compound & symmetry & case & functional & remark & result \\
\hline
Cs$_{3}$AuBr$_{2}$ & I4/mmm & - & DFT-HSE06 & - & formation enthalpy -1.40 eV atom⁻¹ \\
PtAl$_{3}$ & P2$_{1}$/m & - & r²SCAN+SOC & - & density of states within about 0.2 eV of the Fermi energy 0.308 states/eV per atom \\
K3TeO4Cl & P-43m & - & DFT-r2SCAN & - & average volume per atom 23.0 A^3/atom \\
ZrGe2S5Te & Cm & - & rVV10 & - & arithmetic mean of the Voigt and Reuss shear moduli 12.72 GPa; modulus of elasticity (Hill average) 33.55 GPa; highest Γ-point phonon frequency of the simulation cell 345.6 1/cm; ΔE$_{mix}$ vs. P31m Ge$_{3}$S$_{5}$Te and P31m Zr$_{3}$S$_{5}$Te 29.62 meV atom⁻¹; ν$_{H}$ 0.319 \\
monoclinic Na$_3$O$_6$ScY$_2$ & C2/m & - & r²SCAN+D3(BJ) & doubtful: it includes the strain energy of another functional's geometry & formation enthalpy -3.12 eV atom⁻¹ \\
ZnIn$_{4}$Sb$_{4}$S & R3m & - & DFT-r2SCAN & - & theoretical density 5.348 g/cm3; average nearest-neighbor distance ⟨d$_{NN}$⟩ 2.699 Å; unit-cell edge length a 4.536 Å; c 54.56 Å; ⟨d⟩ from the Zn site to its 4 NNs 2.668 Å \\
B2NP & P3m1 & +3% biaxial strain in the (10-10) plane & N12 & - & strain energy per atom 25.73 meV atom⁻¹; half-trace of the in-plane stress tensor (compression negative) 15.63 GPa \\
Ir$_{4}$Tl$_{4}$AlB & C2/m & - & DFT-r2SCAN & - & density of states within about 0.2 eV of the Fermi energy 0.352 states/eV per atom \\
TaNi & P4/nmm & - & DFT-PBEsol & - & bulk modulus B 230 GPa \\
VWRhPd & Pmmm & - & MACE-MPA-0 (machine-learned potential) & - & formation enthalpy -0.15 eV atom⁻¹ \\
ScSb$_{3}$Se$_{3}$Te$_{3}$ & Pm & - & BEEF-vdW & - & electron band mass 0.28 m0 \\
Ag$_{2}$ZnSiTe$_{4}$ & I$\bar{4}$ & - & DFT-r2SCAN & - & electron band mass 0.11 m0 \\
ordered MgBr$_{0.5}$I$_{1.5}$ & Pm & uniaxial strain ε = +3% along [010] & r²SCAN+rVV10 & - & calculated minimum direct energy gap 4.047 eV \\
SiGe9 & Cm & - & DFT-HSE06 & - & calculated minimum direct energy gap 1.033 eV; m$_{h}$* (harmonic average over directions) 0.093 m0 \\
InB$_{3}$As$_{2}$Sb$_{2}$ & P$\bar{4}$m2 & - & DFT-HSE06 & - & bulk modulus B 97 GPa \\
In$_{5}$GaN$_{5}$As & P3m1 & - & MACE-MPA-0 (machine-learned potential) & - & minimum optical phonon frequency ω$_{min}$ at the Γ point (imaginary modes negative) 28.46 1/cm \\
Ba$_{3}$Ga$_{2}$WO$_{9}$ & P$\bar{3}$m1 & - & HSE06+BSE & - & binding energy of the lowest Q = 0 exciton 0.696 eV; n(589 nm) with excitonic effects 2.204 \\
HgZn$_{5}$S$_{4}$Te$_{2}$ & Cm & - & Stillinger-Weber (force field) & without LO-TO splitting & highest phonon wavenumber at q = 0 (without LO–TO splitting) 432 1/cm \\
BaGeF4 & Amm2 & - & LDA+SOC & - & calculated band-gap energy 3.69 eV \\
CsNaMoCl$_{6}$ & P312 & +1.2% (0001) biaxial strain & DFT-r2SCAN & - & average volume per atom 34.6 A^3/atom \\
FrLuSe$_{2}$ & R$\bar{3}$m & (10$\bar{1}$0) in-plane biaxial strain of +1.6%, no out-of-plane cell relaxation & PET-MAD-S 1.6 (machine-learned potential) & - & strain energy per atom 4.268 meV atom⁻¹; half-trace of the in-plane stress tensor (compression negative) 1.265 GPa \\
L12 ScIr$_{3}$ & - & - & mBEEF & - & calculated band-gap energy 0.00 eV \\
Ca3As2P & P-62m & -1.5% uniaxial strain along [0001] & EV93 & - & calculated minimum direct energy gap 1.404 eV \\
La$_{2}$GaSi$_{3}$ & Pmm2 & - & mBEEF & - & formation enthalpy -0.65 eV atom⁻¹ \\